AuAsTe<sub>2</sub> in P2, No. 3 was studied in r2SCAN+rVV10 shifted to the HSE06 gap, where its long-wavelength limit of the optical refractive index n<sub>∞</sub> equals 4.16, its ε<sub>inf</sub> equals 17.3, its n at 589 nm equals 4.93, its Δn(λ → ∞) equals 1.028, its birefringence at 589 nm equals 1.240 and its E<sub>onset</sub> (direct absorption, α = 1/μm) equals 1.11 eV.
Cs<sub>3</sub>NaNp<sub>2</sub>O<sub>9</sub> in P-3m1, No. 164 was studied in DFT-r2SCAN, where its electron occupation of the 2p subshell per oxygen atom equals 4.6 and its occupied O 2p band centre relative to the VBM equals -1.87 eV.
Cs<sub>2</sub>SiB<sub>4</sub>O<sub>9</sub> in C2, No. 5 was studied in r2SCAN shifted to the HSE06 gap, where its long-wavelength limit of the optical refractive index n<sub>∞</sub> equals 1.58, its ε<sub>inf</sub> equals 2.48, its n at 589 nm equals 1.59, its Δn(λ → ∞) equals 0.022, its birefringence at 589 nm equals 0.022 and its Abbe's number equals 79.
SnNbTe<sub>2</sub> in P-6m2, No. 187 was studied in r2SCAN+rVV10, where its Fermi-level DOS including spin-orbit effects equals 0.52 per eV per atom.
La<sub>2</sub>Ir<sub>4</sub>PdGe<sub>3</sub> in P-4m2, No. 115 was studied in DFT-r2SCAN, where its average atomic basin volume of lanthanum from Bader analysis equals 20.0 Å3, its average atomic basin volume of iridium from Bader analysis equals 21.7 Å3, its average atomic basin volume of palladium from Bader analysis equals 17.3 Å3 and its average atomic basin volume of germanium from Bader analysis equals 14.7 Å3.
Rb<sub>2</sub>Ag<sub>2</sub>SrBr<sub>6</sub> in C2/m, No. 12 was studied in r2SCAN+rVV10, where its principal EFG component V<sub>zz</sub> at the Sr site equals -2.81 ×10²¹ V/m², its electric field gradient asymmetry η at the strontium nucleus equals 0.99, its abs(C<sub>Q</sub>) for Sr equals 20.7 MHz and its highest nuclear quadrupole resonance frequency of strontium equals 3.16 MHz.
V<sub>2</sub>Fe<sub>3</sub> in I4/mmm, No. 139 was studied in DFT-r2SCAN, where its C11 equals 268 GPa, its C12 equals 94.3 GPa, its C13 equals 88.1 GPa, its C33 equals 248 GPa, its C44 equals 102 GPa and its C66 equals 112 GPa.
CsCuAlF6 in Pnma was studied in DFT-r2SCAN, where its energy separation to the next valence band of the same spin equals 0.00 eV.